Relaxed structures from a DFT study of the aqueous equilibrium [Ag(NO3)(H2O)3] + NO3⁻ ⇌ [Ag(NO3)2(H2O)2]⁻ + H2O; ligand, in any protonation state: nitrate

They can include metastable forms and fragments. Learned potentials proposed many of the starting structures.

A dissolved species (1 Ag, 2 H, 2 N and 7 O atoms, charge -1, singlet), relaxed in B3LYP-D4 in a continuum of water:
12
pbc="F F F"
Ag -0.559 -0.395 -0.804
O 0.895 0.224 1.262
N 0.561 0.163 2.469
O -0.656 0.088 2.785
O 1.429 0.181 3.36
O 0.774 -0.752 -2.552
N 1.285 0.335 -2.989
O 0.98 1.409 -2.442
O 2.068 0.283 -3.946
O -2.266 -0.269 0.642
H -2.737 -1.114 0.721
H -1.772 -0.152 1.495

A dissolved species (1 Ag, 4 H, 2 N and 8 O atoms, charge -1, singlet), relaxed in B3LYP-D4 in a continuum of water:
15
pbc="F F F"
Ag 0.212 -0.651 -0.624
O 0.345 -0.624 1.952
N 1.361 -0.503 2.677
O 2.497 -0.36 2.155
O 1.25 -0.522 3.916
O -0.815 1.722 -0.589
N -1.932 2.092 -1.023
O -2.764 1.24 -1.433
O -2.224 3.301 -1.047
O -1.855 -1.313 -1.336
O 2.493 -0.491 -0.556
H -1.821 -1.689 -2.229
H -2.274 -0.421 -1.435
H 2.914 -1.313 -0.853
H 2.612 -0.469 0.426

A dissolved species (1 Ag, 2 N and 6 O atoms, charge -1, singlet), relaxed in B3LYP-D4 in a continuum of water:
9
pbc="F F F"
Ag 0.055 0.024 0.701
O 0.677 -2.069 0.86
N 0.13 -2.828 -0.017
O -0.666 -2.334 -0.831
O 0.419 -4.029 -0.019
O 0.503 2.266 -1.091
N -0.147 2.821 -0.192
O -0.538 2.128 0.814
O -0.434 4.022 -0.226

A dissolved species (1 Ag, 2 H, 2 N and 7 O atoms, charge -1, singlet), relaxed in B3LYP-D4 in a continuum of water:
12
pbc="F F F"
Ag -0.923 0.293 -0.046
O 1.59 -0.222 0.366
N 2.076 -0.985 1.234
O 1.343 -1.832 1.811
O 3.281 -0.911 1.529
O -1.108 2.23 -1.128
N -0.993 2.088 -2.393
O -0.821 0.949 -2.859
O -1.057 3.091 -3.114
O -1.263 -1.566 1.163
H -1.785 -1.386 1.961
H -0.34 -1.749 1.476

A dissolved species with 12 outer waters (1 Ag, 26 H, 2 N and 19 O atoms, charge -1, singlet), relaxed in B3LYP-D4 in a continuum of water:
48
pbc="F F F"
Ag 0.685 -1.683 1.133
O 2.192 -1.981 2.779
N 1.653 -2.13 3.921
O 0.419 -2.14 4.023
O 2.391 -2.264 4.916
O -0.141 0.797 1.776
N 0.583 1.401 0.948
O 1.601 0.828 0.496
O 0.287 2.554 0.577
O -0.62 -1.993 -0.626
H -1.555 -1.683 -0.428
H -0.682 -2.962 -0.828
O 6.309 -0.257 6.01
H 5.907 -0.957 5.442
H 6.851 -0.742 6.649
O 5.16 -2.203 4.403
H 4.186 -2.221 4.529
H 5.282 -2 3.463
O 0.281 -0.706 -2.922
H 0.008 -1.149 -2.086
H 0.993 -0.067 -2.671
O -4.032 0.314 -2.227
H -4.744 0.069 -2.835
H -3.238 0.504 -2.789
O 2.189 1.167 -2.247
H 2.054 1.181 -1.278
H 1.868 2.044 -2.564
O 1.174 3.599 -3.17
H 0.306 3.577 -2.703
H 1.635 4.37 -2.808
O -1.215 3.113 -1.801
H -0.72 2.79 -1.023
H -1.367 2.32 -2.371
O -3.743 2.583 -0.579
H -3.994 1.832 -1.16
H -2.907 2.909 -0.978
O -2.953 1.017 1.576
H -1.982 1.096 1.672
H -3.199 1.652 0.861
O -3.084 -1.182 -0.092
H -3.044 -0.45 0.572
H -3.467 -0.749 -0.89
O -0.674 -4.65 -1.165
H -1.245 -4.878 -1.915
H -1.033 -5.16 -0.422
O -1.714 0.974 -3.457
H -0.974 0.314 -3.311
H -1.687 1.202 -4.399

A dissolved species with 12 outer waters (1 Ag, 28 H, 2 N and 20 O atoms, charge -1, singlet), relaxed in B3LYP-D4 in a continuum of water:
51
pbc="F F F"
Ag -0.442 0.045 -1.247
O -0.561 0.848 1.084
N 0.342 0.6 1.906
O 1.152 -0.345 1.693
O 0.453 1.278 2.945
O -1.394 1.958 -2.438
N -2.625 2.142 -2.637
O -3.369 1.177 -2.906
O -3.086 3.298 -2.573
O -2.31 -1.225 -1.939
O 1.803 -0.638 -1.066
H -1.911 -1.878 -2.572
H -2.778 -0.533 -2.45
H 1.711 -1.598 -1.281
H 1.838 -0.601 -0.09
O 1.154 3.857 1.592
H 0.785 3.724 0.685
H 0.725 3.184 2.148
O -5.825 3.597 -3.275
H -4.889 3.436 -3.034
H -6.18 2.714 -3.457
O 3.63 2.678 1.005
H 2.79 3.109 1.29
H 3.703 1.869 1.56
O 3.74 0.342 2.561
H 4.353 -0.31 2.189
H 2.848 -0.001 2.344
O -0.103 -2.802 1.031
H -1.065 -2.612 0.882
H 0.309 -1.923 1.151
O 2.769 2.008 -1.527
H 3.146 2.195 -0.632
H 2.505 1.068 -1.493
O 1.024 -3.238 -1.416
H 0.6 -3.215 -0.518
H 1.62 -4.003 -1.412
O -0.907 -3.022 -3.37
H -1.336 -3.881 -3.501
H -0.204 -3.183 -2.694
O 0.523 3.566 -1.07
H -0.252 3.135 -1.48
H 1.288 2.988 -1.311
O -2.727 -2.204 0.575
H -3.317 -2.972 0.547
H -2.698 -1.864 -0.351
O 0.872 -0.809 5.048
H 0.608 -1.618 4.554
H 0.806 -0.086 4.4
O 0.094 -3.212 3.792
H 0.766 -3.893 3.948
H 0.024 -3.148 2.81
